YFe6Si6 in P6/mmm, (10-11) surface, 11.1 Å film by r2SCAN+rVV10 -> magnetic moment per atom 1.0 Bohr magnetons per atom
RhPd4Ni4, (100) film, about 8 Å thick (on the ordered crystal's own axes), with Au for the outermost Ni by BEEF-vdW -> magnetic moment per atom 0.4 Bohr magnetons per atom
Co4MnAlGa2 in P4/mmm by r2SCAN meta-GGA -> magnetic moment per atom 0.7 Bohr magnetons per atom
RuCo2Al, (110) film, about 8 Å thick, with Ti for the outermost Al by DFT (PBEsol) -> magnetic moment per atom 0.9 Bohr magnetons per atom